DFT results

## Co_4 on TiN(111) with the next N plane completely substituted by O, unreacted on the surface
RPBE results
remark: the same calculation in r2SCAN+rVV10 missed its lab check; an idealized termination
energy of the heaped or upright form less the flat-lying form: -0.06 eV